With r2SCAN+rVV10, we obtain for Fm$\bar{3}$m Ag(111)/R$\bar{3}$m CuGaO$_{2}$(11$\bar{2}$0), coincidence cell 3 (remark: this method failed a lab check: work of separation) a work per unit area to separate the interface into two free surfaces of 1.24 J m⁻².